Calculated properties

Within ωB97M-V/C-PCM//B3LYP-D4, the aqueous cleavage of the Si-O bond of Si-OH at a corner of the cube Si8O12, whose other corners bear H (a cluster model of SiO2) by water (3 additional explicit water molecules, pure water, associative mechanism) (remark: this method missed its lab check) is found to have a free energy of activation ΔG_act (25 °C, max. rise from reactants or any prior minimum) of 110.5 kJ mol⁻¹ and a log10(k_Eyring/s⁻¹) per bond at 25 °C in pure water of -6.6.
Within r²SCAN-D4/SMD//B3LYP-D4, W-O bond breaking by HF(aq) in WO3 modeled as a WO2(OH)-OWO2OH cluster (no additional explicit H2O molecules, 1 mol/L etchant, path in which the incoming group first binds to the metal) (remark: this method missed its lab check; the metal has fewer neighbors than in many solids, so may react far more easily than its film; the metal may hold too few waters; ωB97M-V's barriers on metals are below measured ones; forms with a further bridge, which can be much lower, were left out) is found to have a free energy of activation ΔG_act (25 °C, max. rise from reactants or any prior minimum) of 43.9 kJ mol⁻¹ and a log10 of the Eyring rate constant per bond (s⁻¹) at 25 °C and 1 M etchant of 5.1.
Within LC-ωPBE-D3(BJ)/SMD//B3LYP-D4, the reaction of the SiO2 model cluster Si(OSiH3)(OH)F-OSiH3 with two molecules of HF in water that breaks the Si–O bond (associative mechanism, 3 additional explicit waters, preformed etchant complex at 1 mol/L) (remark: this method missed its lab check) is found to have a free energy of activation ΔG_act (25 °C, max. rise from reactants or any prior minimum) of 53.8 kJ mol⁻¹ and a lg(k/s⁻¹) per bond from Eyring theory at 25 °C and c(preassociated etchant) = 1 mol/L of 3.4.
Within ωB97M-V/C-PCM//B3LYP-D4, aqueous silicon–hydrogen bond oxidation in the SiH(SiH3)2–H cluster model of Si with HO2⁻ as the oxidant (with 2 extra water molecules treated explicitly, 1 mol L⁻¹ etchant, oxidation via a multistep mechanism) (remark: this method missed its lab check; probably too high, as this functional overestimates saddles with a long O-O bond) is found to have a free energy of activation ΔG_act (25 °C, max. rise from reactants or any prior minimum) of 77.4 kJ mol⁻¹ and a log10 of the Eyring rate constant per bond (s⁻¹) at 25 °C and 1 M etchant of -0.8.
the aqueous cleavage of the Si-O bond of Si(OH)3-OH by water (helped by NH3) (3 further explicit waters, etchant at 1 mol/L, associative path) was studied in PBE0-D3(BJ)/SMD//B3LYP-D4 (remark: this method missed its lab check), where its free energy of activation ΔG_act (25 °C, max. rise from reactants or any prior minimum) equals 64.4 kJ mol⁻¹ and its log10 of the Eyring rate constant per bond (s⁻¹) at 25 °C and 1 M etchant equals 1.5.
Al-As bond breaking by HF(aq) in AlAs modeled as an Al(OH)2(H2O)-AsH2 cluster (adduct-free direct alternative to the lowest reaction path identified, at 1 M etchant with 3 more explicit waters) was studied in LC-ωPBE-D3(BJ)/SMD//B3LYP-D4 (remark: this method missed its lab check; the metal has fewer neighbors than in many solids, so may react far more easily than its film; the metal may hold too few waters; ωB97M-V's barriers on metals are below measured ones), where its free energy of activation ΔG_act (25 °C, max. rise from reactants or any prior minimum) equals 34.4 kJ mol⁻¹.
Within r²SCAN-D4/SMD//B3LYP-D4, OH⁻-induced cleavage of the Si-C bond of SiF3-C2H5 in water (cluster model of an as-deposited or plasma-treated low-k film) (3 additional explicit H₂O, etchant at 1 mol L⁻¹, alternative pathway (associative) rather than the lowest found) (remark: this method missed its lab check) is found to have a free energy of activation ΔG_act (25 °C, max. rise from reactants or any prior minimum) of 130.1 kJ mol⁻¹.
Sn–O bond cleavage in SnF3-OSn(OH)3 (a cluster model of SnO2) by HF2⁻ in aqueous solution (3 additional explicit waters, etchant concentration 1 mol/L, via initial coordination of the entering group to the metal) was studied in PBE0-D3(BJ)/SMD//B3LYP-D4 (remark: this method missed its lab check; the metal has fewer neighbors than in many solids, so may react far more easily than its film; the metal may hold too few waters; ωB97M-V's barriers on metals are below measured ones; forms with a further bridge, which can be much lower, were left out), where its free energy of activation ΔG_act (25 °C, max. rise from reactants or any prior minimum) equals 86.6 kJ mol⁻¹ and its log10 of the Eyring rate constant per bond (s⁻¹) at 25 °C and 1 M etchant equals -2.4.
Within LC-ωPBE-D3(BJ)/SMD//B3LYP-D4, peracetic acid oxidation of the Ge–Ge bond of the Ge model cluster Ge(OH)2F–GeH3 in water (with 3 extra water molecules treated explicitly, 1 mol L⁻¹ etchant, oxidation via a multistep mechanism) (remark: this method missed its lab check; ωB97M-V's barriers for Ge and SiGe are far above those from measured etch rates) is found to have a free energy of activation ΔG_act (25 °C, max. rise from reactants or any prior minimum) of 133.0 kJ mol⁻¹ and a log10 of the Eyring rate constant per bond (s⁻¹) at 25 °C and 1 M etchant of -10.5.
HF-induced splitting of AlCl2(H2O)-OAl(OH)2(H2O) (Al2O3 model cluster) at its Al–O bond with H3O⁺ as co-reactant under aqueous conditions (extra explicit H2O: 3, etchant: 1 mol/L, preassociated, pathway: metal binds incoming ligand first) was studied in ωB97M-V/SMD//B3LYP-D4 (remark: this method missed its lab check; the metal has fewer neighbors than in many solids, so may react far more easily than its film; the metal may hold too few waters; ωB97M-V's barriers on metals are below measured ones; forms with a further bridge, which can be much lower, were left out), where its free energy of activation ΔG_act (25 °C, max. rise from reactants or any prior minimum) equals 45.7 kJ mol⁻¹ and its lg(k/s⁻¹) per bond from Eyring theory at 25 °C and c(preassociated etchant) = 1 mol/L equals 4.8.
the aqueous cleavage of the Si-C bond of Si(CH3)(OH)2-CH3 (a cluster model of a low-k organosilicate) by HF2⁻ (3 further explicit waters, etchant at 1 mol/L, associative path) was studied in PBE0-D3(BJ)/SMD//B3LYP-D4 (remark: this method missed its lab check), where its free energy of activation ΔG_act (25 °C, max. rise from reactants or any prior minimum) equals 158.0 kJ mol⁻¹ and its log10 of the Eyring rate constant per bond (s⁻¹) at 25 °C and 1 M etchant equals -14.9.
Ge–Ge bond rupture on HF2⁻ attack in aqueous medium (germanium represented by the cluster Ge(GeH3)(OH)F–GeH3) (3 added explicit waters, c(etchant) = 1 mol/L, along the associative path) was studied in ωB97M-V/C-PCM//B3LYP-D4 (remark: this method missed its lab check; ωB97M-V's barriers for Ge and SiGe are far above those from measured etch rates), where its free energy of activation ΔG_act (25 °C, max. rise from reactants or any prior minimum) equals 128.0 kJ mol⁻¹ and its log10 of the Eyring rate constant per bond (s⁻¹) at 25 °C and 1 M etchant equals -9.6.
Within LC-ωPBE-D3(BJ)/SMD//B3LYP-D4, hydrolysis of the Y–O bond in the Y2O3 cluster model Y(OH)2(H2O)-OY(OH)2(H2O) by H2O in aqueous solution (extra explicit H2O: 3, medium: pure water, reaction: hydrolysis) (remark: this method missed its lab check; the metal has fewer neighbors than in many solids, so may react far more easily than its film; the metal may hold too few waters; ωB97M-V's barriers on metals are below measured ones; forms with a further bridge, which can be much lower, were left out) is found to have a free energy of activation ΔG_act (25 °C, max. rise from reactants or any prior minimum) of 36.3 kJ mol⁻¹ and a log10(k_Eyring/s⁻¹) per bond at 25 °C in pure water of 6.4.
Within ωB97M-V/C-PCM//B3LYP-D4, the wet chemical oxidation of the Ge-Si bond in SiGe (cluster model GeH2(OH)-SiH3) by aqueous H2SO5 (3 extra explicit water molecules, etchant 1 M with components pre-complexed, non-lowest alternative, concerted one-step oxidation) (remark: this method missed its lab check; ωB97M-V's barriers for Ge and SiGe are far above those from measured etch rates) is found to have a free energy of activation ΔG_act (25 °C, max. rise from reactants or any prior minimum) of 92.0 kJ mol⁻¹.
Within PBE0-D3(BJ)/SMD//B3LYP-D4, the aqueous oxidation of the Si-H bond of SiH(GeH3)(OH)-H (a cluster model of SiGe) by H2O2 (3 further explicit waters, etchant at 1 mol/L, an alternative to the lowest path found, multistep oxidation) (remark: this method missed its lab check) is found to have a free energy of activation ΔG_act (25 °C, max. rise from reactants or any prior minimum) of 109.0 kJ mol⁻¹.
Within r²SCAN-D4/SMD//B3LYP-D4, the aqueous oxidation of the Si-H bond of Si-H at a corner of a ten-atom cage cut from silicon and capped with H, as on a (111) face (a cluster model of silicon) by peracetic acid (3 additional explicit water molecules, 1 M etchant, stepwise oxidation, alternative to the lowest pathway found) (remark: this method missed its lab check) is found to have a free energy of activation ΔG_act (25 °C, max. rise from reactants or any prior minimum) of 112.3 kJ mol⁻¹.
the oxidation of the Si-Si bond in the silicon cluster model SiH(SiH3)F-SiH3 by aqueous H2O2/HCl (3 extra explicit water molecules, etchant 1 M with components pre-complexed, non-lowest alternative, concerted one-step oxidation) was studied in LC-ωPBE-D3(BJ)/SMD//B3LYP-D4 (remark: this method missed its lab check), where its free energy of activation ΔG_act (25 °C, max. rise from reactants or any prior minimum) equals 116.7 kJ mol⁻¹.
Si-Br cleavage in Si(SiH3)3-Br by F⁻ (halogen-etched Si cluster model, aqueous) (no further explicit solvent waters, etchant at 1 M, direct pathway, no adduct) was studied in r²SCAN-D4/SMD//B3LYP-D4 (remark: this method missed its lab check; rough, as its top isn't a saddle; with so few waters the barrier may be far off), where its free energy of activation ΔG_act (25 °C, max. rise from reactants or any prior minimum) equals 17.4 kJ mol⁻¹ and its log10 of the Eyring rate constant per bond (s⁻¹) at 25 °C and 1 M etchant equals 9.7.
Within r²SCAN-D4/SMD//B3LYP-D4, the aqueous oxidation of the Si-P bond of SiH2(OH)-PH2 (a cluster model of phosphorus-doped silicon) by H2O2 with HF (3 explicit H2O added, c(etchant) = 1 mol/L, etchant parts already associated, alternative path other than the lowest, multistep oxidation) (remark: this method missed its lab check) is found to have a free energy of activation ΔG_act (25 °C, max. rise from reactants or any prior minimum) of 60.9 kJ mol⁻¹.
Within ωB97M-V/C-PCM//B3LYP-D4, Si-O scission of Si(C6H5)(OH)2-OSiH3 by H2O aided by H3PO4 in water, modelling a low-k film or a silane-derived monolayer (3 additional explicit H₂O, etchant at 1 mol L⁻¹, alternative pathway (associative) rather than the lowest found) (remark: this method missed its lab check) is found to have a free energy of activation ΔG_act (25 °C, max. rise from reactants or any prior minimum) of 93.9 kJ mol⁻¹.
Within r²SCAN-D4/SMD//B3LYP-D4, Si–O bond cleavage in SiF3-OGa(OH)2(H2O) (gallium silicate cluster model) by HF in aqueous solution (3 additional explicit H₂O, etchant at 1 mol L⁻¹, alternative pathway (associative) rather than the lowest found) (remark: this method missed its lab check; the metal has fewer neighbors than in many solids, so may react far more easily than its film; the metal may hold too few waters; forms with a further bridge, which can be much lower, were left out) is found to have a free energy of activation ΔG_act (25 °C, max. rise from reactants or any prior minimum) of 38.3 kJ mol⁻¹.
the aqueous cleavage of the Si-Ge bond of Si(OH)3-GeH3 (a cluster model of SiGe) by HF2⁻ with NH4⁺ (3 further explicit waters, etchant at 1 mol/L, its parts already together, associative path) was studied in LC-ωPBE-D3(BJ)/SMD//B3LYP-D4 (remark: this method missed its lab check; ωB97M-V's barriers for Ge and SiGe are far above those from measured etch rates), where its free energy of activation ΔG_act (25 °C, max. rise from reactants or any prior minimum) equals 61.1 kJ mol⁻¹ and its lg(k/s⁻¹) per bond from Eyring theory at 25 °C and c(preassociated etchant) = 1 mol/L equals 2.1.
HF-induced splitting of Ge(SiH3)3-OH (SiGe model cluster) at its Ge–O bond with H3O⁺ as co-reactant under aqueous conditions (direct mechanism without adduct formation, not the lowest-energy route found, 3 extra explicit waters, 1 mol L⁻¹ pre-associated etchant) was studied in LC-ωPBE-D3(BJ)/SMD//B3LYP-D4 (remark: this method missed its lab check; rough, as a constrained structure stands in for a saddle), where its free energy of activation ΔG_act (25 °C, max. rise from reactants or any prior minimum) equals 36.8 kJ mol⁻¹.
Within ωB97M-V/C-PCM//B3LYP-D4, HF-induced splitting of Y(OH)F(H2O)-OY(OH)2(H2O) (Y2O3 model cluster) at its Y–O bond with H3O⁺ as co-reactant under aqueous conditions (pathway via initial coordination of the entering group to the metal, an alternative to the lowest one located, 3 additional explicit waters, preassembled etchant at 1 mol/L) (remark: this method missed its lab check; the metal has fewer neighbors than in many solids, so may react far more easily than its film; the metal may hold too few waters; ωB97M-V's barriers on metals are below measured ones; forms with a further bridge, which can be much lower, were left out) is found to have a free energy of activation ΔG_act (25 °C, max. rise from reactants or any prior minimum) of 80.6 kJ mol⁻¹.
the aqueous cleavage of the Ge-O bond of Ge(GeH3)2(OH)-OGeH3 (a cluster model of germanium's native oxide) by F⁻ (3 further explicit waters, etchant at 1 mol/L, associative path) was studied in r²SCAN-D4/SMD//B3LYP-D4 (remark: this method missed its lab check), where its free energy of activation ΔG_act (25 °C, max. rise from reactants or any prior minimum) equals 65.3 kJ mol⁻¹ and its log10 of the Eyring rate constant per bond (s⁻¹) at 25 °C and 1 M etchant equals 1.4.
the reaction of H3PO4(aq) with the low-k SiOCH model cluster Si(OH)F2-CH3 that cleaves the Si–C bond (3 added explicit waters, c(etchant) = 1 mol/L, along the associative path) was studied in PBE0-D3(BJ)/SMD//B3LYP-D4 (remark: this method missed its lab check), where its free energy of activation ΔG_act (25 °C, max. rise from reactants or any prior minimum) equals 159.8 kJ mol⁻¹ and its log10 of the Eyring rate constant per bond (s⁻¹) at 25 °C and 1 M etchant equals -15.2.
Within ωB97M-V/C-PCM//B3LYP-D4, the aqueous cleavage of the Si-N bond of SiF3-NHCH3 (a cluster model of SiCN) by HF (3 further explicit waters, etchant at 1 mol/L, associative path) (remark: this method missed its lab check; ωB97M-V's Si-N barriers are far below those from measured etch rates) is found to have a free energy of activation ΔG_act (25 °C, max. rise from reactants or any prior minimum) of 81.8 kJ mol⁻¹ and a log10 of the Eyring rate constant per bond (s⁻¹) at 25 °C and 1 M etchant of -1.5.
HF2⁻ attack in water that cleaves the Ge–O bond of Ge(OH)3-OSiH3 (a molecular model of SiGe oxide) (no added explicit waters, c(etchant) = 1 mol dm⁻³, via an associative pathway) was studied in PBE0-D3(BJ)/SMD//B3LYP-D4 (remark: this method missed its lab check; with so few waters the barrier may be far off), where its free energy of activation ΔG_act (25 °C, max. rise from reactants or any prior minimum) equals 30.9 kJ mol⁻¹ and its log10 of the Eyring rate constant per bond (s⁻¹) at 25 °C and 1 M etchant equals 7.4.
Within LC-ωPBE-D3(BJ)/SMD//B3LYP-D4, the aqueous cleavage of the In-P bond of In(OH)2(H2O)-PH2 (a cluster model of InP) by water (6 further explicit waters, in pure water, hydrolysis) (remark: this method missed its lab check; the metal has fewer neighbors than in many solids, so may react far more easily than its film; the metal may hold too few waters; ωB97M-V's barriers on metals are below measured ones) is found to have a free energy of activation ΔG_act (25 °C, max. rise from reactants or any prior minimum) of 73.0 kJ mol⁻¹ and a log10(k_Eyring/s⁻¹) per bond at 25 °C in pure water of 0.0.
Zr–N bond cleavage in ZrF3-NH2 (a cluster model of an oxidized zirconium nitride surface) by OH⁻ in aqueous solution (reactants plus 3 explicit H2O, etchant conc. 1 M, hydrolysis route) was studied in ωB97M-V/SMD//B3LYP-D4 (remark: this method missed its lab check; the metal has fewer neighbors than in many solids, so may react far more easily than its film; the metal may hold too few waters; ωB97M-V's barriers on metals are below measured ones), where its free energy of activation ΔG_act (25 °C, max. rise from reactants or any prior minimum) equals 47.7 kJ mol⁻¹ and its log10 of the Eyring rate constant per bond (s⁻¹) at 25 °C and 1 M etchant equals 4.4.
Within r²SCAN-D4/SMD//B3LYP-D4, the aqueous-phase Si–N bond cleavage of Si(OSiH3)3–NHSiH3 (silicon oxynitride cluster) by OH⁻ in the presence of N(CH3)4⁺ (associative mechanism, 3 additional explicit waters, preformed etchant complex at 1 mol/L) (remark: this method missed its lab check; ωB97M-V's Si-N barriers are far below those from measured etch rates) is found to have a free energy of activation ΔG_act (25 °C, max. rise from reactants or any prior minimum) of 40.3 kJ mol⁻¹ and a lg(k/s⁻¹) per bond from Eyring theory at 25 °C and c(preassociated etchant) = 1 mol/L of 5.7.
Within r²SCAN-D4/SMD//B3LYP-D4, the aqueous cleavage of the Si-O bond of Si(OH)2-O in the ring Si(OH)2O(SiH2O) (a cluster model of strained SiO2) by two HF (3 further explicit waters, etchant at 1 mol/L, its parts already together, an alternative to the lowest path found, associative path) (remark: this method missed its lab check) is found to have a free energy of activation ΔG_act (25 °C, max. rise from reactants or any prior minimum) of 31.8 kJ mol⁻¹.